DFT results

Q: What does r2SCAN ΔSCF on r2SCAN+rVV10 geometries give for an Al atom (in C3H7AlO; bonded to O, and to 3 O of the surface) of the adsorbed product of the step O-H* + O-AlMe(OiPr)* → (O)2Al(OiPr)* + CH4 (earlier: AlMe2(OiPr) monomer binds at O-H and loses Me as CH4) on hydroxylated α-Al₂O₃(0001) surface with 15.3 bridging OH groups per nm² (coverage 0.73 per nm²) (remark: its lab check passed, but had no case like this; the product may have lower forms)?
A: The Al 2p3/2 CLS relative to the substrate component is 0.13 eV, the initial-state contribution to the Al 2p3/2 core-level shift relative to the substrate peak is -0.29 eV and the relaxation contribution to the Al 2p3/2 chemical shift with respect to the substrate peak is 0.42 eV.

Task: estimate the r2SCAN ΔSCF on r2SCAN+rVV10 geometries result for an Al atom (bonded to 3 Cl, and to O of the surface) of intact adsorbed AlCl3 on HfO₂ (amorphous, 6.7 surface OH per nm²) (coverage 0.84 per nm²) (remark: not checked against measurements; one small patch, and a learned potential made the glass; a bond of the surface opens).
Answer: Al 2p3/2 core-level shift with respect to Al bound to 3 Cl atoms in gaseous AlCl₃ -3.12 eV, initial-state contribution to the aluminum 2p3/2 chemical shift from aluminum with 3 bonded chlorine neighbours in AlCl₃ vapour -1.88 eV and final-state component ΔE_final of the Al 2p3/2 shift from Al bonded to 3 Cl in AlCl₃ gas -1.24 eV

Q: What does HSE06 ΔSCF on r2SCAN+rVV10 geometries give for an Al atom (in C2H7AlN; bonded to N and C, and to 2 N of the surface) of the adsorbed product of the step N-AlEt2* + NH3 → N-AlEt(NH2)* + C2H6 (earlier: AlEt3 monomer binds at N-H and loses Et as C2H6) on AlN(101̄0) slab with each top Al terminated by a single NH₂ and each top N by a single H (coverage 1.08 per nm²) (remark: not checked against measurements; the product may have lower forms)?
A: The Al 2p3/2 binding energy shift with respect to Al bound to 3 C in gas-phase triethylaluminum is -1.70 eV.

Q: What does RPBE ΔSCF on r2SCAN+rVV10 geometries give for an Al atom (bonded to 2 C, and to 2 Ni of the surface) of intact adsorbed AlHMe2 on bare NiAl(110) (coverage 1.08 per nm²) (remark: its lab check passed, but had no case like this; partly dissociated, with a bond stretched by over 18%)?
A: The Al 2p3/2 CLS relative to the substrate component is -0.17 eV.